Simulation summary

Formula  Symmetry  System  Theory  DOS within ~0.4 eV of E$_F$ [states/eV per atom]
AgAl  P-3  neutral Al vacancy, 36-atom cell  r2SCAN  0.249